Calculated properties

Compound  Symmetry  Case  Theory  Result
ordered Sn$_{0.75}$Si$_{0.25}$Te$_{2}$  P$\bar{3}$m1  -  LAK  near-Fermi-level density of states (DOS, window half-width ≈ 0.4 eV) 0.441 states/eV per atom
ordered ZnS$_{0.6}$Te$_{0.4}$  C2  uniaxially strained by +2% along [010]  PBE+D3(BJ)  theoretical E$_{g}$ (direct) 1.491 eV
HfSi4C5  P3m1  -  GFN1-xTB (tight binding)  volume per atom 12 A^3/atom
ZrAl$_{2}$SrO$_{6}$  P4/mmm  under 4 GPa pressure  r2SCAN meta-GGA  a-axis length 3.662 Å; c lattice constant 7.330 Å; theoretical density 5.555 g cm⁻³; average distance from each atom to its closest neighbor 1.968 Å; shortest center-to-vertex distance in the Al coordination polyhedron 1.811 Å; maximum distance from Al to its first-shell neighbors 1.853 Å
BiSbTe  P3m1  +1.5% uniaxial strain along [1-100]  GGA-PBEsol  a-axis length 4.415 Å; c lattice constant 17.43 Å; theoretical density 7.847 g cm⁻³; average distance from each atom to its closest neighbor 3.030 Å; shortest center-to-vertex distance in the Sb coordination polyhedron 2.986 Å; maximum distance from Sb to its first-shell neighbors 3.173 Å
wurtzite CuI  -  -  GGA-PBE  min. optical phonon freq. at Γ (imag. as negative) 41.29 cm⁻¹
Ni$_{4}$W$_{5}$Sb$_{4}$  I4/m  -  GGA-PBE  ΔE$_{f}$ 0.3 eV per atom
Sr2Ni3O5  Immm  -  PBE+U  volume per atom 13 A^3/atom